Computed values

Formula; Symmetry; Theory; Result
Al4PN3; Pm-3m; LDA; "mh* (harmonic average over directions) 0.435 m_0; Hill shear modulus 167.8 GPa; Hill Young's modulus EH 390.6 GPa; Γ-point frequency of the computational cell's topmost phonon branch 707.8 1/cm; Voigt-Reuss-Hill Poisson ratio ν_VRH 0.164; polycrystalline longitudinal elastic wave velocity vl 10.60 km/s"
ordered Mg₁.₅Zn₀.₅SiO₄; Cm, monoclinic; r²SCAN; lowest Γ-point phonon frequency excluding acoustic modes (imaginary reported as negative) 79.51 1/cm
BaCaMg intermetallic; Imma, orthorhombic; PBEsol; "polycrystalline longitudinal elastic wave velocity vl 3.182 km/s; isotropic aggregate VS 1.735 km/s; θD from the mean sound velocity 168.2 K"
ordered Zr₀.₅Hf₀.₅N; R3̄m, rhombohedral; r²SCAN; "ρph(300 K) in the ab plane 17.88 μΩ-cm; phonon contribution to the c-axis resistivity at room temperature 21.73 μΩ-cm; EPC constant λ 0.884; electron mean free path λ (300 K) 4.242 nm"